Computed values

compound; symmetry; method; result
monoclinic GaAu4Ge; P2/m; r2SCAN meta-GGA; "stiffness matrix element C44 18.4 GPa; stiffness matrix element C55 27.6 GPa; stiffness matrix element C66 13.7 GPa; stiffness matrix element C15 -7.6 GPa; stiffness matrix element C25 -4.9 GPa; stiffness matrix element C35 3.1 GPa"
CsHgAlF6; Imma; r2SCAN meta-GGA; "stiffness matrix element C44 27.0 GPa; stiffness matrix element C55 13.5 GPa; stiffness matrix element C66 18.9 GPa"
monoclinic CH2HgN5; P2_1/c; r2SCAN+rVV10; "stiffness matrix element C44 6.4 GPa; stiffness matrix element C55 29.9 GPa; stiffness matrix element C66 10.2 GPa; stiffness matrix element C15 24.3 GPa; stiffness matrix element C25 19.0 GPa; stiffness matrix element C35 10.2 GPa"
trigonal MnS2; P-3m1; r2SCAN+rVV10; "stiffness matrix element C11 143 GPa; stiffness matrix element C12 24.7 GPa; stiffness matrix element C13 13.8 GPa; stiffness matrix element C33 31.0 GPa; stiffness matrix element C44 10.0 GPa; stiffness matrix element C14 -5.1 GPa"
monoclinic Zn2Ag8Sc; C2/m; r2SCAN meta-GGA; stiffness matrix element C46 1.3 GPa
tetragonal AlMnAg2Se4; I-4; r2SCAN+rVV10; "stiffness matrix element C11 67.1 GPa; stiffness matrix element C12 57.6 GPa; stiffness matrix element C13 53.4 GPa; stiffness matrix element C33 65.4 GPa; stiffness matrix element C44 12.4 GPa; stiffness matrix element C66 16.6 GPa"
coesite (SiO2); C2/c; r2SCAN meta-GGA; "stiffness matrix element C44 52.3 GPa; stiffness matrix element C55 73.4 GPa; stiffness matrix element C66 64.8 GPa; stiffness matrix element C15 35.8 GPa; stiffness matrix element C25 -10.5 GPa; stiffness matrix element C35 34.6 GPa"
monoclinic Al4Cu2Ca3; C2/m; r2SCAN meta-GGA; "stiffness matrix element C11 70.4 GPa; stiffness matrix element C12 37.9 GPa; stiffness matrix element C13 32.5 GPa; stiffness matrix element C22 124 GPa; stiffness matrix element C23 37.0 GPa; stiffness matrix element C33 85.9 GPa"
orthorhombic Ag3Gd2CsTe5; Cmcm; r2SCAN+rVV10; "stiffness matrix element C11 71.9 GPa; stiffness matrix element C12 33.8 GPa; stiffness matrix element C13 16.8 GPa; stiffness matrix element C22 55.5 GPa; stiffness matrix element C23 20.8 GPa; stiffness matrix element C33 71.4 GPa"
orthorhombic Sn3InCa2; Cmmm; r2SCAN meta-GGA; "stiffness matrix element C44 23.2 GPa; stiffness matrix element C55 26.3 GPa; stiffness matrix element C66 26.9 GPa"
monoclinic SnBa2S4; P2_1/c; r2SCAN+rVV10; "stiffness matrix element C44 20.0 GPa; stiffness matrix element C55 10.3 GPa; stiffness matrix element C66 24.2 GPa; stiffness matrix element C15 -6.6 GPa; stiffness matrix element C25 1.9 GPa; stiffness matrix element C35 -1.0 GPa"
orthorhombic AlZn2Ir2NiTi3; Amm2; r2SCAN meta-GGA; "stiffness matrix element C44 67.2 GPa; stiffness matrix element C55 69.8 GPa; stiffness matrix element C66 74.1 GPa"